DFT results

At the DD-PBE0 on HSE06 geometries level, a pair made of a Na atom occupying a Zn lattice site and a N atom occupying an O lattice site in wurtzite zinc(II) oxide in P6<sub>3</sub>mc, hexagonal (charge +2, spin 1, about C1 symmetry, nucleus: Zn with 3 O at 1.93 Å and 1 N at 2.08 Å, 2.08 Å from the atom with the most spin) (remark: the isotropic part lacks core polarization) shows a ⁶⁷Zn isotropic hyperfine interaction A<sub>iso</sub> of 6.90 MHz and a ⁶⁷Zn dipolar hyperfine coupling T (A∥ = a<sub>iso</sub> + 2T) of 3.31 MHz.
At the HSE06 level, a pair made of a Zn atom occupying an Al lattice site and a Ge atom occupying an Al lattice site in α-aluminium oxide in R-3c, rhombohedral (charge +1, spin 1/2, about C1 symmetry, nucleus: Zn with 6 O at 1.92 to 2.18 Å, part of the defect, 2.08 Å from the atom with the most spin) (remark: the isotropic part lacks core polarization) shows a ⁶⁷Zn isotropic hyperfine interaction A<sub>iso</sub> of -71.5 MHz and a ⁶⁷Zn dipolar hyperfine coupling T (A∥ = a<sub>iso</sub> + 2T) of -18.8 MHz.
At the r2SCAN on HSE06 geometries level, a pair made of a Li atom occupying a Zn lattice site and a Hf atom occupying an In lattice site in monoclinic indium gallium zinc oxide in P2/m, monoclinic (Ga and Zn ordered in rows, charge +1, spin 1/2, on the In site with 6 O at a mean 2.19 Å, about C1 symmetry, nucleus: Zn with 4 O at 1.93 to 1.98 Å, 2.52 Å from the atom with the most spin) (remark: the isotropic part lacks core polarization) shows a ⁶⁷Zn isotropic hyperfine interaction A<sub>iso</sub> of -18.5 MHz and a ⁶⁷Zn dipolar hyperfine coupling T (A∥ = a<sub>iso</sub> + 2T) of 3.36 MHz.
At the DD-PBE0 on HSE06 geometries level, a pair made of a N vacancy and a Zn atom occupying a Ga lattice site in wurtzite gallium(III) nitride in P6<sub>3</sub>mc, hexagonal (charge +1, spin 1/2, about Cs symmetry, nucleus: Zn with 3 N at 1.95 to 1.96 Å, part of the defect, 3.5 Å from the atom with the most spin) (remark: this charge is never the stable one; the isotropic part lacks core polarization) shows a ⁶⁷Zn isotropic hyperfine interaction A<sub>iso</sub> of -3.52 MHz and a ⁶⁷Zn dipolar hyperfine coupling T (A∥ = a<sub>iso</sub> + 2T) of 3.37 MHz.
According to HSE06, a pair made of a Na interstitial defect and a substitutional Zn atom in diamond cubic elemental silicon (charge 0, spin 1/2, about Cs symmetry, nucleus: Zn with 4 Si at 2.29 to 2.71 Å and 1 Na at 2.50 Å, part of the defect, 2.71 Å from the atom with the most spin) (remark: probably depends on the cell's size; the isotropic part lacks core polarization) has a ⁶⁷Zn isotropic hyperfine interaction A<sub>iso</sub> of -7.61 MHz and a ⁶⁷Zn dipolar hyperfine coupling T (A∥ = a<sub>iso</sub> + 2T) of 6.88 MHz.
According to PBEsol on HSE06 geometries, a pair made of a Zn atom occupying a Ga lattice site and a Fe atom occupying a Ga lattice site in β-gallia in C2/m, monoclinic (charge +2, spin 3, on the Ga site with 4 O at a mean 1.84 Å and the Ga site with 6 O at a mean 2.00 Å, about C1 symmetry, nucleus: Zn with 4 O at 1.89 to 2.00 Å, part of the defect, 3.3 Å from the atom with the most spin) (remark: the ground state is unsure; not a gapped ground state in this method; the isotropic part lacks core polarization) has a ⁶⁷Zn isotropic hyperfine interaction A<sub>iso</sub> of -1.09 MHz and a ⁶⁷Zn dipolar hyperfine coupling T (A∥ = a<sub>iso</sub> + 2T) of 0.60 MHz.